Computed values

Compound & Space group & System & Method & Result \\
\hline
Co3MnPd3Pt & P4mm, No. 99 & - & optB88-vdW & density of states within about 0.2 eV of the Fermi level 0.979 states/eV per atom; spin polarisation near the Fermi level -48.47 %; largest spin moment on one atom 3.451 μB \\
Ge2HgSe4Sn & Cmmm, No. 65 & - & r²SCAN & density of states within about 0.2 eV of the Fermi level 0.184 states/eV per atom \\
TiNi2Al & Fm-3m & +0.8% biaxial strain in the (001) plane & LAK & density of states within about 0.2 eV of the Fermi level 0.832 states/eV per atom; mean Fermi velocity 3.027 10⁵ m/s; energy relative to the unstrained cell 1.016 meV/atom; mean in-plane stress, positive in tension 1.411 GPa \\
AgNi2Sb & P4/mmm, No. 123 & - & HSE06 & density of states within about 0.2 eV of the Fermi level 0.360 states/eV per atom; mean Fermi velocity 7.831 10⁵ m/s; shear modulus (Hill average) 38.24 GPa; Young's modulus (Hill average) 105.1 GPa; elastic constant C11 220.2 GPa; elastic constant C12 71.75 GPa \\